First-principles data

Within HSE12s, a two-dimensional (2D) nanosheet of HfZrTaS$_6$ [P312] (number of layers: 1) is found to have a work function of 5.27 eV.